Simulation summary

tantalum(III) nitride (space group P-6m2, hexagonal), WC prototype, tensile loading in the [2-1-10] direction at fixed hydrostatic pressure P = 4 GPa, other stresses relaxed, stress and strain referenced to equilibrium at P by DFT-r2SCAN -> shortest Ta–N bond length at peak stress among bonds present in the unstrained crystal 2.15 Å, max. Ta-N interatomic distance at max. stress (zero-strain neighbor list) 2.41 Å
gaseous Ta(NEt)(NEtMe)3 by PBE0-D3(BJ) -> d_min(Ta-N), central atom to ligand 1.768 Å, d_max(Ta-N), center to ligand 1.995 Å, intrinsic atomic orbital charge on the central Ta 1.39 e, net atomic charge of the central tantalum atom by Bader partitioning 2.55 e
gaseous Ta(NtBu)(NMe2)2⁺, singlet, cation of: (tert-butylimido)bis(dimethylamido)tantalum by ωB97X-D3(BJ) -> shortest Ta–N bond length (central atom to ligand) 1.734 Å, longest center-to-ligand Ta–N distance 1.950 Å, smallest N–Ta–N bond angle 104 °, largest N–Ta–N bond angle 113 °
gaseous Ta(NtBu)(NH2)2⁻, singlet, anion of: diamido(tert-butylimido)tantalum by ωB97X-D3(BJ) -> shortest Ta–N bond length (central atom to ligand) 1.789 Å, longest center-to-ligand Ta–N distance 2.031 Å, smallest N–Ta–N bond angle 114 °, largest N–Ta–N bond angle 133 °
gaseous Ta(NtBu)(NMe2), name: (tert-butylimido)(dimethylamido)tantalum by ωB97X-D3(BJ) -> shortest Ta–N bond length (central atom to ligand) 1.743 Å, longest center-to-ligand Ta–N distance 1.943 Å, ∠N–Ta–N 108 °
gaseous Ta(NtBu)(NEtMe)3⁺, doublet, cation of: (tert-butylimido)tris(ethylmethylamido)tantalum (TBTEMT) by ωB97X-D3(BJ) -> shortest Ta–N bond length (central atom to ligand) 1.777 Å, longest center-to-ligand Ta–N distance 2.122 Å, smallest N–Ta–N bond angle 93 °, largest N–Ta–N bond angle 117 °
gaseous Ta(NMe2)5 by PBE0-D3(BJ) -> d_min(Ta-N), central atom to ligand 1.980 Å, d_max(Ta-N), center to ligand 2.039 Å, intrinsic atomic orbital charge on the central Ta 1.53 e, net atomic charge of the central tantalum atom by Bader partitioning 2.69 e